First-principles data

Within r2SCAN + one-dimensional multiphonon theory with HSE06 coupling, the nitrogen-vacancy pair (N_{O}–V_{O}) in indium gallium zinc oxide [P2/m] (no cation disorder, O site with first shell of 2 Ga + 2 Zn at mean distance 1.99 Å and O site with first shell of 2 Ga + 2 Zn at mean distance 1.99 Å, net spin moment 1 μB in charge state +2 and 0 μB in charge state +1, charge state +2 being a metastable configuration) (remark: the pair isn't bound at some charges; one charge would lose its carrier to a band; such values missed their lab check badly, and real capture can be far faster) is found to have a σ_p(T = 300 K) for direct multiphonon capture of a hole at a defect of charge +1 of 9.3e-23 cm².